Calculated properties

PBE run on BaCaNCl in R3m, rhombohedral finished: ε_s = 20.1
PBEsol run on marcasite-type OsP2 in Pnnm (remark: doubtful) finished: ε_s = 29.6
PBE run on Cs2Na2TeS in P4mm, 1 + 1 superlattice finished: ε_s = 10.8